DFT results

IrCaNaH$_6$ (F$\bar{4}$3m) by DFT (LDA) -> static dielectric constant 9
Rb$_5$Cs$_3$Se$_4$ (Pm) by DFT (r2SCAN) -> volume 42 Å³ per atom
Ti$_2$MgO$_4$ (Cmcm) by DFT-PBEsol -> formation energy -2.9 eV per atom
PdNiRu$_2$P$_2$ (P$\bar{4}$m2) by DFT-PBEsol (remark: doubtful) -> density of states within about 0.4 eV of the Fermi level 0.522 states/eV per atom
TaPt2Al (P4/mmm) by PET-OMat-S (machine-learned potential) -> bulk modulus 211 GPa
PbGe3 (C2/m) by PET-OMAD-S (machine-learned potential) -> elastic Debye temperature 203.7 K
AlInPSb (Cm) by DD-r2SCANH -> calculated band gap 1.4 eV
Nb$_2$ScYO$_8$ (I$\bar{4}$) by DFT-PBEsol (remark: doubtful) -> hole mass (harmonic mean over directions) 1.832 m_e